We ran r2SCAN+rVV10 on AlCdAgTe3 (Cm) and found that its B/G is 3.13, its v_l is 3.48 km/s, its shear wave velocity is 1.65 km/s, its mean acoustic wave velocity is 1.85 km/s, its T_Debye is 174 K and its minimal lattice thermal conductivity (k_min) is 0.38 W/mK.

We ran r2SCAN on GaNiV4 (Cmmm) (remark: metallic, and in good metals electrons carry most of the heat) and found that its B/G is 2.44, its v_l is 6.43 km/s, its shear wave velocity is 3.31 km/s, its mean acoustic wave velocity is 3.71 km/s, its T_Debye is 472 K and its minimal lattice thermal conductivity (k_min) is 1.3 W/mK.